{"formula": "O vacancy in the near-interface region of SiO2 on strained Si0.5Ge0.5(001) (matched to Si)", "case": "0.4 Å from interface 1 in a-SiO2, coordinated by 2 Si", "xc": "r²SCAN", "remark": "one site in one model; the same calculation in HSE06 missed its lab check", "disproportionation energy U_eff for 2 D^q → D^(q+1) + D^(q−1), q = +1 [eV]": -2.76}
{"formula": "Zn on Si's site near the interface of pseudomorphic Si0.75Ge0.25 on Si(001)", "case": "2.0 Å into the Si0.75Ge0.25 from interface 1, at a site bonded to 4 Si", "xc": "HSE", "remark": "one site in one model; this method missed its lab check", "disproportionation energy U_eff for 2 D^q → D^(q+1) + D^(q−1), q = -1 [eV]": 0.35}
{"formula": "nitrogen on the oxygen site near the Al2O3/Al0.25Ga0.75N(0001) interface", "case": "interface 1: amorphous Al2O3 on the (0001) Ga-terminated face of Al0.25Ga0.75N, site 1.0 Å into the Al2O3, bonded to 2 Al + 1 Ga", "xc": "HISS", "remark": "one site in one model; a nearby site is lower; a lower state of another sort isn't counted; includes a wider rearrangement of the stack; not converged with the cell's size; the same calculation in HSE06 missed its lab check", "disproportionation energy U_eff for 2 D^q → D^(q+1) + D^(q−1), q = +3 [eV]": 0.24, "disproportionation energy U_eff for 2 D^q → D^(q+1) + D^(q−1), q = +2 [eV]": 0.97}
{"formula": "silicon vacancy close to the interface between an Al2O3 overlayer and 4H-SiC(0001)", "case": "1.4 Å deep in 4H-SiC from interface 2, Al2O3 on the (000-1) C face, 4-fold C-coordinated site", "xc": "HSE", "remark": "one site in one model; the defect moves or rebonds away from this site; includes a wider rearrangement of the stack; not converged with the cell's size; this method missed its lab check", "disproportionation energy U_eff for 2 D^q → D^(q+1) + D^(q−1), q = +1 [eV]": -0.40}
{"formula": "vacant O site near the interface between SiO2 and relaxed Si0.25Ge0.75(001)", "case": "1.6 Å from interface 2 in a-SiO2, coordinated by 2 Si", "xc": "HISS", "remark": "one site in one model; the same calculation in HSE06 missed its lab check", "disproportionation energy U_eff for 2 D^q → D^(q+1) + D^(q−1), q = +1 [eV]": -2.40}
{"formula": "O vacancy near the interface in ZrO2/SiO2/Si(001)", "case": "a-SiO2, 0.8 Å from interface 3, the 2nd SiO2/ZrO2 interface, 1 Si + 2 Zr nearest neighbours", "xc": "HISS", "remark": "one site in one model; a nearby site is lower; a lower state of another sort isn't counted; not converged with the cell's size; the same calculation in HSE06 missed its lab check", "disproportionation energy U_eff for 2 D^q → D^(q+1) + D^(q−1), q = +1 [eV]": 0.13}
{"formula": "Nb on Hf's site near the interface of monoclinic HfO2(001) on amorphous SiO2", "case": "1.0 Å into monoclinic HfO2 from interface 2, site bonded to 7 O", "xc": "TASK", "remark": "one site in one model; the same calculation in HSE06 missed its lab check", "disproportionation energy U_eff for 2 D^q → D^(q+1) + D^(q−1), q = 0 [eV]": 0.64}
{"formula": "Si on Al's site near the interface of amorphous Al2O3 on amorphous SiO2", "case": "4.9 Å into the amorphous Al2O3 from interface 2, at a site bonded to 5 O", "xc": "r²SCAN", "remark": "one site in one model; includes a wider rearrangement of the stack; the same calculation in HSE06 missed its lab check", "disproportionation energy U_eff for 2 D^q → D^(q+1) + D^(q−1), q = +1 [eV]": 4.95}
{"formula": "H at an interstitial site near the interface between (11-20)-oriented 4H-SiC and its SiO2 overlayer", "case": "site in a-SiO2 at 4.3 Å from interface no. 1, bound to 1 O in the +1 state and to 1 Si in the -1 state", "xc": "HSE", "remark": "one site in one model; its rebonding leaves an atom further out short of a bond; the H stays a proton, with its electrons on the stack's own atoms; not converged with the cell's size; this method missed its lab check", "disproportionation energy U_eff for 2 D^q → D^(q+1) + D^(q−1), q = 0 [eV]": -0.57}
{"formula": "Ga at the Si site near the Si3N4-on-Al0.25Ga0.75N polar-face interfaces", "case": "4.0 Å on the a-Si3N4 side of interface 1, Al0.25Ga0.75N(0001) metal face, site bonded to 4 N atoms", "xc": "HISS", "remark": "one site in one model; its rebonding leaves an atom further out short of a bond; involves a charge at which the stack's own anions bond to each other; the same calculation in HSE06 missed its lab check", "disproportionation energy U_eff for 2 D^q → D^(q+1) + D^(q−1), q = 0 [eV]": -0.26}
{"formula": "near-interface N interstitial in Si4O5N2/Si(001)", "case": "1.5 Å on the Si side of interface 2, coordinated by 3 Si at charge +1 and by 2 Si at charge -1", "xc": "HSE", "remark": "one site in one model; includes a wider rearrangement of the stack; its rebonding leaves an atom further out short of a bond; the defect moves or rebonds away from this site; this method missed its lab check", "disproportionation energy U_eff for 2 D^q → D^(q+1) + D^(q−1), q = 0 [eV]": 0.25}
{"formula": "interstitial O defect in the near-interface region of an amorphous Al2O3/bixbyite In2O3(001) stack", "case": "2.7 Å inside amorphous Al2O3 from interface 2, 1×Al + 1×In + 1×O bonding in charge state +2, 2×Al + 2×In in charge state -2", "xc": "HSE", "remark": "one site in one model; includes a wider rearrangement of the stack; the defect moves or rebonds away from this site; not converged with the cell's size; its depth differs with its charge; this method missed its lab check", "disproportionation energy U_eff for 2 D^q → D^(q+1) + D^(q−1), q = -1 [eV]": -0.10}
{"formula": "interstitial Cl near the interface of amorphous SiO2 on amorphous InGaZnO4", "case": "0.1 Å into the amorphous InGaZnO4 from interface 2, bonded to 1 O at charge +1, bonded to 1 In + 1 Si at charge -1", "xc": "HISS", "remark": "one site in one model; the same calculation in HSE06 missed its lab check", "disproportionation energy U_eff for 2 D^q → D^(q+1) + D^(q−1), q = 0 [eV]": -1.15}
{"formula": "O_i defect in amorphous In-Ga-Zn oxide, cation ratio In:Ga:Zn = 4:1:1", "case": "at a site where it rests at charge 0 as a peroxide ion, with O bonded to Zn at 2.08 Å, In at 2.16 Å, and O bonded to In at 2.18 Å, In at 2.31 Å, Zn at 2.36 Å", "xc": "DD-PBE0", "remark": "a learned potential made the glass; not checked against measurements, and a related check on crystals missed; a single hole may be bound too weakly; one site in one model", "effective correlation energy U [eV]": -1.02}
{"formula": "interstitial O in amorphous InGaZnO4", "case": "at a site where it rests at charge 0 as a peroxide ion, with O bonded to Ga at 2.05 Å, and O bonded to In at 2.15 Å, In at 2.21 Å, In at 2.65 Å", "xc": "HSE", "remark": "a learned potential made the glass; not checked against measurements, and a related check on crystals missed; a single hole may be bound too weakly; one site in one model; includes a lasting rearrangement of the glass", "effective correlation energy U [eV]": -0.68}
{"formula": "O vacancy close to the Ge(111)/GeO2 interface", "case": "2.3 Å from interface 1 in a-GeO2, coordinated by 2 Ge", "xc": "HISS", "remark": "one site in one model; the same calculation in HSE06 missed its lab check", "disproportionation energy U_eff for 2 D^q → D^(q+1) + D^(q−1), q = +1 [eV]": -0.43}